Computed values

Cd6Rh2Pt [P-3m1] / LDA / density of states within about 0.2 eV of the Fermi level: 0.408 states/eV per atom
CoPdNiSi6 [P3m1] / HSE06 / density of states within about 0.2 eV of the Fermi level: 0.126 states/eV per atom
Au2CuPbTe4 [I-42m] / OFR2 / density of states within about 0.2 eV of the Fermi level: 0.528 states/eV per atom
CaGdSeS [#99] / HSE06 (remark: not the ground state) / density of states within about 0.2 eV of the Fermi level: 0.249 states/eV per atom / spin polarisation near the Fermi level: 9.26 % / largest spin moment on one atom: 7.111 μB